Calculated properties

Ta<sub>2</sub>Pt (I4/mmm) / PET-OMAD-S (machine-learned potential) (remark: without LO-TO splitting) / highest Γ-point phonon frequency: 181 1/cm
Cd<sub>2</sub>HgS<sub>2</sub>Te (Imm2) / DFT (PBEsol) (remark: without LO-TO splitting) / highest Γ-point phonon frequency: 274 1/cm
ScWO<sub>4</sub> (Cmmm) / PET-OMat-S (machine-learned potential) (remark: doubtful: it relaxed to a cell whose proportions differ from the given one's by over 8%; without LO-TO splitting) / highest Γ-point phonon frequency: 786 1/cm
Ag<sub>2</sub>ZnIn (I4/mmm) / DFT (PBEsol) (remark: without LO-TO splitting) / highest Γ-point phonon frequency: 157 1/cm
YNi<sub>4</sub>Ga<sub>2</sub>Al (R-3m) / r2SCAN meta-GGA (remark: without LO-TO splitting) / highest Γ-point phonon frequency: 408 1/cm
CaCuPtGe<sub>2</sub> (I-4m2) / DFT (PBEsol) (remark: without LO-TO splitting) / highest Γ-point phonon frequency: 243 1/cm
CoGa<sub>2</sub> (I4/mmm) / DFT (PBEsol) (remark: without LO-TO splitting) / highest Γ-point phonon frequency: 303 1/cm
Nb<sub>4</sub>W<sub>3</sub> (R-3m) / MACE-MPA-0 (machine-learned potential) (remark: without LO-TO splitting) / highest Γ-point phonon frequency: 241 1/cm
ScIrSn (P-62m) / PET-MAD-S 1.6 (machine-learned potential) (remark: without LO-TO splitting) / highest Γ-point phonon frequency: 249 1/cm
Ca<sub>2</sub>MoO<sub>5</sub> (C2) / DFT (PBEsol) (remark: without LO-TO splitting) / highest Γ-point phonon frequency: 800 1/cm
Ti<sub>2</sub>WNi (P4/mmm) / MACE-MPA-0 (machine-learned potential) (remark: without LO-TO splitting) / highest Γ-point phonon frequency: 275 1/cm
LaRhNiSi<sub>2</sub> (P4/nmm) / MACE-MPA-0 (machine-learned potential) (remark: without LO-TO splitting) / highest Γ-point phonon frequency: 297 1/cm
TiMo<sub>2</sub>NbC<sub>4</sub> (C2/m) / DFT (PBEsol) (remark: without LO-TO splitting) / highest Γ-point phonon frequency: 715 1/cm
Ba3LaO4 (I4/mmm) / SevenNet-l3i5 (machine-learned potential) (remark: without LO-TO splitting) / highest Γ-point phonon frequency: 313 1/cm
CaSbO<sub>4</sub> (P-1) / DFT (PBEsol) (remark: without LO-TO splitting) / highest Γ-point phonon frequency: 930 1/cm
RuNi4Ga5 (P4/mmm) / MACE-MPA-0 (machine-learned potential) (remark: without LO-TO splitting) / highest Γ-point phonon frequency: 216 1/cm